Calculated properties

formula & system & theory & ⁶⁹Ga nuclear quadrupole coupling eQV_zz/h [MHz] & spin density integrated over the atom's Voronoi cell [electrons] \\
\hline
wurtzite gallium nitride & substitutional scandium impurity at the gallium site next to a nitrogen self-interstitial (Sc_Ga–N_i), charge +1, spin 1, about Cs symmetry, nucleus: Ga with 4 N at 1.95 to 1.96 Å, 3.62 Å from the atom with the most spin & r²SCAN on HSE06 geometries & 1.59 & 0.000 \\